DFT results

| Crystal | Space group | Case | Theory | Remark | Result |
|---|---|---|---|---|---|
| BH$_2$N(C(CH$_3$)(NCH$_3$))(CH$_3$)* on Co(0001) | - | - | r2SCAN+rVV10//rev-vdW-DF2 | the same calculation in rev-vdW-DF2 missed its lab check on binding energies | harmonic free energy of adsorption at 10 Pa (200 °C) -1.19 eV; harmonic free energy of adsorption at 10 Pa (300 °C) -0.87 eV; harmonic free energy of adsorption at 10 Pa (400 °C) -0.55 eV |
| Si | - | zirconium interstitial defect ($\mathrm{Zr_{i}}$), charge 0, spin 1, about C3v symmetry, nucleus: Si with 4 Si at 2.35 to 2.36 Å, 5.96 Å from the atom with the most spin, mean of 6 alike | DD-PBE0 on HSE06 geometries | the ground state is unsure; not fully relaxed | net spin on the atom (in its Voronoi cell) 0.008 electrons |
| pair of neutral K and Re atoms in vacuum | - | lowest electronic state found, positive if the Re end is positive | scalar-relativistic r2SCAN | - | dipole moment (0.7 Å apart) 0.40 D; dipole moment (0.8 Å apart) 2.08 D; dipole moment (0.9 Å apart) 0.10 D; dipole moment (1 Å apart) 0.01 D; dipole moment (1.1 Å apart) 0.49 D; dipole moment (1.2 Å apart) 0.45 D |
| monoclinic ZrO$_2$ | P2$_1$/c, #14 | carbon at the oxygen position (CO), charge +3, spin 1/2, on the O site with 3 Zr at a mean 2.09 Å, about C1 symmetry, nucleus: O with 4 Zr at 2.14 to 2.32 Å, 2.56 Å from the atom with the most spin | HSE | - | isotropic ¹⁷O hyperfine coupling a -11.0 MHz; axial ¹⁷O hyperfine coupling b (A∥ = a + 2b) -2.87 MHz; quadrupole coupling eQVzz/h of ¹⁷O -0.98 MHz; field-gradient asymmetry η 0.45; net spin on the atom (in its Voronoi cell) 0.022 electrons; net s spin on the atom (in its PAW sphere) 0.001 electrons |
| single copper adatom on copper (111) with a quarter-monolayer sulfur coverage | - | - | r2SCAN+rVV10 | not checked against measurements; the added element's arrangement is assumed | hopping diffusion barrier in the easiest direction 0.497 eV |
| otherwise hydrogen-covered germanium (111) surface | - | reaction CH3* + H* → CH4(g) (recombinative desorption) at two neighbouring top atoms (Ge-CH3 and Ge-H), 1.25 nm² cell | transition-state theory on HSE06-D3(BJ)//r2SCAN+rVV10 | r2SCAN+rVV10 missed its lab check on barriers | log10 of the rate constant of crossing the barrier in s⁻¹ (300 °C) -9.9; log10 of the rate constant of crossing the barrier in s⁻¹ (400 °C) -6.4; log10 of the rate constant of crossing the barrier in s⁻¹ (500 °C) -3.9 |
| Mo(110)-(2×1)-O (θ = 1/2, 3-fold hollow sites) | - | surface Mo atom (bonded to 2 O and 10 Mo, and to C of the adsorbate; 0.9 Å below the adsorbate-free surface's top heavy atom) beside intact adsorbed hexafluoroacetylacetone (enol), coverage 0.89 per nm² | r2SCAN on r2SCAN+rVV10 geometries | at best metastable, as a reacted form is lower | Bader charge of Mo (ground state) 0.80 e; Bader charge of Mo (with the core hole, counting its charge) 0.33 e |
| interstitial O in a non-crystalline In-Ga-Zn mixed oxide (In:Ga:Zn = 3:2:1 by moles of metal) | - | at a site where it rests at charge 0 as a peroxide ion, with O bonded to In at 2.13 Å, In at 2.27 Å, and O bonded to In at 2.23 Å, In at 2.25 Å, In at 2.34 Å | HISS | a learned potential made the glass; not checked against measurements, and a related check on crystals missed; one site in one model | transition level below conduction band (0/-2) 1.44 eV; transition level above valence band (0/-2) 1.96 eV |
| Σ57 (445)[1-10] symmetric tilt grain boundary in CsCl-type RhAl | - | - | GGA-PBEsol | not checked against measurements; a lower structure may exist | grain boundary energy 1.698 J/m² |
| AlN with an amorphous structure | - | reaction Al-N + H2 → Al-H + H-N of one molecule with one Al-N bond, at one 1.79 Å bond picked for a low product, with the attacked Al bonded to 4 N, and the leaving N to 3 Al at angles of 107° and 136° to the bond | transition-state theory on r2SCAN+rVV10 | not checked against measurements; a learned potential made the glass; the search is unsure in glasses with a metal; the attacked bond doesn't fully break; no tunnelling or back reaction | log10 of the rate constant in s⁻¹ (once the molecule is beside the bond, 400 °C) 9.3; log10 of the rate per bond in s⁻¹ (in equilibrium with the gas at 1 bar, 400 °C) -7.3; log10 of the rate constant in s⁻¹ (once the molecule is beside the bond, 900 °C) 10.8; log10 of the rate per bond in s⁻¹ (in equilibrium with the gas at 1 bar, 900 °C) -1.5 |
| amorphous multicomponent oxide with In, Ga and Zn cations in a mole ratio of 1:1:4 | - | Zn atom (bonded to 4 O at 1.89 to 2.02 Å), defect-free, quenched sample 4 | r²SCAN | such values missed their lab check; a learned potential made the glass | quadrupole coupling C_Q of ⁶⁷Zn -13.2 MHz; field-gradient asymmetry η 0.15 |
| gaseous RuOF2 | - | name: difluorooxoruthenium | r2SCAN-D4//ωB97X-D3(BJ) | - | electronic energy of the triplet relative to the singlet 0.02 eV |